Computed values

DFT (r2SCAN) gives interstitial H at the Σ5 (210)[001] symmetric tilt grain boundary in diamond-cubic Si (most stable interstitial site, charge 0, one solute atom per 0.99 nm²) (remark: not checked against measurements) a segregation energy from an interstitial site in bulk Si (negative if bound) of -0.41 eV.